* diamond-cubic Ge in Fd-3m, Bi on Ge's site next to P on Ge's site, at the measured lattice, charge 0, atom: Ge with 1 P at 2.36 Å and 3 Ge at 2.45 to 2.47 Å, 2.4 Å from the defect: r²SCAN ΔSCF (remark: such values missed their lab check; one k-point can split like atoms by about 0.3 eV) core-level Ge 2p binding-energy shift (relative to the perfect crystal) 0.12 eV, initial-state part of the Ge 2p shift (relative to the perfect crystal) 0.15 eV, final-state (screening) part of the Ge 2p shift (relative to the perfect crystal) -0.03 eV
* indium gallium oxide (amorphous, 1 In per 5 Ga), O atom (neighbours Ga at 1.85 Å (which has 4 O), Ga at 1.88 Å (4 O), Ga at 1.97 Å (4 O); 2.48 Å from the defect) at an O vacancy (charge +2; the missing O was bonded to 4 Ga; nearest metals Ga at 2.1 Å, Ga at 2.3 Å, Ga at 2.4 Å, Ga at 2.7 Å and Ga at 3.1 Å): r2SCAN meta-GGA (remark: such values missed their lab check; a learned potential made the glass; includes a lasting rearrangement of the glass) quadrupole coupling C_Q of ¹⁷O 6.81 MHz, field-gradient asymmetry η 0.22
* gaseous RhCp(CO)(PF3), name: carbonyl(cyclopentadienyl)(trifluorophosphine)rhodium: binary-encounter-Bethe (BEB) theory on G0W0 levels//ωB97X-D3(BJ) (remark: not checked against measurements) total electron-impact ionization cross section at 50 eV 24.4 Å², total electron-impact ionization cross section at 70 eV 26.5 Å², total electron-impact ionization cross section at 100 eV 26.5 Å², total electron-impact ionization cross section at 200 eV 22.1 Å², total electron-impact ionization cross section at 500 eV 13.6 Å², total electron-impact ionization cross section at 1000 eV 8.38 Å²
* α-aluminium oxide, La–vacancy complex (La_Al–V_O), total spin moment of 0 μB in the 0 charge state and 1 μB in the -1 charge state: DD-r²SCAN mass-weighted displacement ΔQ between the charge states (0/-1) 2.33 amu^½ Å, largest displacement of an atom between the charge states (0/-1) 0.16 Å
* Mo in Im-3m, randomly placed Sn atoms on Mo sites, 12.0 per 100 lattice sites: DFT (PBEsol) typical distance from Sn to the nearest Sn 3.07 Å, typical distance from Sn to the nearest Mo 2.74 Å, typical distance from Mo to the nearest Mo 2.64 Å
* CuAu-I ordered InGaAs2 in P-4m2, Re on Ga's site, an ordered alloy, in its lowest form at each charge: DD-r²SCAN (remark: not checked against measurements) lowest principal value of the elastic dipole (positive if it expands the crystal) (charge 0) -0.7 eV, middle principal value of the elastic dipole (positive if it expands the crystal) (charge 0) -0.7 eV, highest principal value of the elastic dipole (positive if it expands the crystal) (charge 0) -0.5 eV
* reaction Al(CH3)3* → Al(CH3)2* + CH3* on Al/Ni-terminated NiAl(110) precovered with 3.0 Me-amd per nm², 1.64 nm² cell, Me-amd: N,N'-dimethylacetamidinate: RPBE//rev-vdW-DF2 (remark: the saddle has no imaginary mode on a rigid slab) reverse activation barrier from the separately adsorbed products 1.15 eV, energy of the transition state relative to the gas-phase reactant 3.54 eV
* wet-chemical Ge-Si bond oxidation in SiGe (GeH(SiH3)(OH)-SiH3 cluster) by aqueous H2O2 containing HCl, nonconcerted oxidation, 3 additional explicit H₂O, 1 M preformed etchant complex: ωB97M-V/SMD//B3LYP-D4 (remark: this method missed its lab check) Gibbs energy of the reactant complex relative to the separated reactants (25 °C) 9.4 kJ/mol, Gibbs energy of the first transition state relative to the separated reactants (Si-O forms and 2 H transfers, 25 °C) 78.8 kJ/mol, Gibbs energy of the first intermediate relative to the separated reactants (with the bond whole, 25 °C) 66.6 kJ/mol, Gibbs energy of the second transition state relative to the separated reactants (Ge-Si breaks, 25 °C) 88.6 kJ/mol, Gibbs energy of the second intermediate relative to the separated reactants (with the bond broken and nothing in its place, 25 °C) 46.8 kJ/mol, Gibbs energy of the third transition state relative to the separated reactants (Ge-O forms, O-O breaks and H transfer, 25 °C) 84.6 kJ/mol